| Compound | Space group | System | Functional | Remark | Result |
|---|---|---|---|---|---|
| wurtzite AlN alloyed with Ca and Ti at 16.7% and 16.7% of the cation sites, respectively | - | (0001) layer biaxially strained by -1%, one quasi-random Al₃₂Ca₈Ti₈N₄₈ structure, one polar domain | r2SCAN+rVV10 | not checked against measurements | C11 298 GPa; C12 142 GPa; C13 118 GPa; C33 262 GPa; C44 80 GPa |
| NH2 adsorbed on chlorinated rutile TiO2(110), with 2.6 terminal Cl and 2.6 bridging Cl per nm² | - | coverage 0.87 per nm², intact | RPBE-D3//r2SCAN+rVV10 | not checked against measurements; depends on the slab's thickness | electronic adsorption energy ΔE_ads, exothermic negative -1.27 eV |
| dissociative electron attachment to gas-phase InBrI yielding InI⁻ + Br | - | - | ωB97M-V//ωB97X-D3(BJ) | not checked against measurements | thermodynamic threshold (T = 0 K) 0.81 eV |
| low-density amorphous SiO₂ | - | one H2O molecule, site of lowest insertion energy in one supercell, nearest atom of the unperturbed glass 3.02 Å from its center, tightest contact H–O 2.21 Å | r2SCAN+rVV10 | not checked against measurements; the glass is a bond-switching model | dissolution energy (referenced to the free gas, negative if favorable) -0.50 eV; solution-energy zero-point correction ΔE_ZPE 0.07 eV |
| diamond cubic silicon | Fd3̄m, no. 227 | C-N pair (C_Si–Nᵢ), charge -1, Cs symmetry, local vibrational mode: the highest of 5, an asymmetric Si-N-Si stretch | HSE06 at r2SCAN's lattice | - | vibrational wavenumber in the harmonic approximation using a cell with 64 sites and a single k point 1289 cm⁻¹ |
| alpha-Al2O3 | R-3c | interstitial H next to interstitial H, charge -1, spin 1/2, about C1 symmetry | r2SCAN on HSE06 geometries | this charge is never the stable one | combined contribution of all aluminum atoms to the net spin magnetisation 0.01 electrons; combined contribution of all hydrogen atoms to the net spin magnetisation 0.65 electrons; combined contribution of all oxygen atoms to the net spin magnetisation 0.34 electrons |
| the aqueous cleavage of the Si-C bond of Si(OH)3-CH2SiH3 (a cluster model of SiC or SiCO) by acid hydrolysis with H3O⁺ | - | 2 further explicit waters, etchant at 1 mol/L, dissociative path | r2SCAN-D4/SMD//B3LYP-D4 | this method missed its lab check; probably too high, as the hydronium must stay beside the bond | reactant-complex free energy at 25 °C, referenced to the free reactants 22.5 kJ mol⁻¹; ΔG(TS1) vs. separated reactants (H transfer, 25 °C) 135.8 kJ mol⁻¹; ΔG(IM1) vs. separated reactants (bond intact, 25 °C) 113.6 kJ mol⁻¹; second-intermediate free energy ΔG measured from the separate reactants at 25 °C (bond ruptured, nothing bound in its place) 88.5 kJ mol⁻¹; Gibbs free energy of TS3 (Si-O bond formation) relative to the separated reactants at 25 °C 105.6 kJ mol⁻¹; G_rel of the product complex (25 °C, reference: infinitely separated reactants) -56.3 kJ mol⁻¹ |
| TiN(111) with a complete O monolayer at the would-be N positions and 1/3 ML of H bound to O | - | reacted SiMe2(NMe2)2 (turned into C6H19N2Si (with H from the slab, with no bond to the surface)), adsorption density 1.08 nm⁻² | r2SCAN on r2SCAN+rVV10 geometries | an idealized termination; other products may be lower | work function with the adsorbate present 1.85 eV |
| gas-phase reaction SiH2(NHtBu)2 → SiH(NHtBu) + tBuNH2 | - | - | transition-state theory on r2SCAN-D4//PBE0-D3(BJ) | not checked against measurements | log10 of the HPL rate constant k∞ in s⁻¹ at 200 °C -17.0; log10 of the HPL rate constant k∞ in s⁻¹ at 300 °C -11.6; log10 of the HPL rate constant k∞ in s⁻¹ at 400 °C -7.9 |
| isolated Ta atom on defective free-standing ML 1H-MoSe₂ (one V_Se, upper Se sublayer) | - | adsorbed state reached from the upper face, periodic substrate layer of 80 atoms | HSE06+rVV10 on r2SCAN+rVV10 geometries | - | top filled electronic level, measured from the vacuum level on the side where the atom sits -4.51 eV; lowest unoccupied eigenvalue aligned to the electrostatic vacuum potential on the atom's side -3.72 eV |
| B in place of one Si atom in the top plane of the Si-terminated ZrSi2(021) surface | - | axes c < a < b | rev-vdW-DF2 | - | vertical offset of B above the highest atoms of the clean substrate -0.49 angstrom; distance of B from the ideal lattice position 0.52 angstrom; nearest B–Si separation 1.95 angstrom; atoms-in-molecules (AIM) charge of boron -1.44 e; largest atomic displacement in the host lattice 0.11 angstrom |
| monoclinic HfO2 | P21/c | Fe on Hf's site, net spin 4 μB at charge 0 and 5 μB at charge -1 | HISS + one-dimensional multiphonon theory with HSE06 coupling | the spin is unsure; the host also self-traps holes; near or past the s-wave limit, so it only shows fast capture; such values missed their lab check badly, and real capture can be far faster | hole capture cross-section σp at 300 K via direct multiphonon emission, defect charge q = -1 before capture 4.6e-14 cm² |